double perovskite Ca3WO6 by the RPA on two polymorphs (on r2SCAN's orbitals) => RPA energy relative to the other polymorph 4 meV/atom